First-principles data

compound; symmetry; case; theory; remark; isotropic ⁶⁷Zn hyperfine coupling a [MHz]; axial ⁶⁷Zn hyperfine coupling b (A∥ = a + 2b) [MHz]
wurtzite ZnO; No. 186; N-In pair (N(O)–In(Zn)), charge +1, spin 1/2, about C1 symmetry, nucleus: Zn with 3 O at 1.93 to 1.96 Å and 1 N at 2.12 Å, 2.12 Å from the atom with the most spin; DFT-HSE06; the isotropic part lacks core polarization; -27.8; 10.2
beta-Ga2O3; No. 12; Zn-Hf pair (Zn(Ga)–Hf(Ga)), charge +1, spin 1/2, on the Ga site with 4 O at a mean 1.84 Å and the Ga site with 6 O at a mean 2.00 Å, about C1 symmetry, nucleus: Zn with 4 O at 1.90 to 1.98 Å, part of the defect, 1.98 Å from the atom with the most spin; PBEsol on HSE06 geometries; the isotropic part lacks core polarization; -9.97; -2.08